Calculated properties

Crystal, Symmetry, System, Functional, Remark, "Near-Fermi-level density of states (DOS, window half-width ≈ 0.2 eV) [states/eV per atom]"
GeBi2SeTe3, "R3m, rhombohedral", "nanosheet, 1 layer", rev-vdW-DF2, "doubtful: the k-mesh, or the interpolation on it, may be too coarse", 0.195